Simulation summary

| compound | theory | remark | surface exchange rate per path for the adatom at 25 °C [s⁻¹] | surface exchange rate per path for the adatom at 100 °C [s⁻¹] | surface exchange rate per path for the adatom at 250 °C [s⁻¹] | surface exchange rate per path for the adatom at 400 °C [s⁻¹] |
|---|---|---|---|---|---|---|
| lone Ti ad-atom on Ir(100) | transition-state theory on PBEsol with r2SCAN+rVV10's prefactor | the same calculation in r2SCAN+rVV10 missed its lab check on barriers; the prefactor is assumed, and may be tenfold off | 2.3e-17 | 1.7e-11 | 7.9e-05 | 0.40 |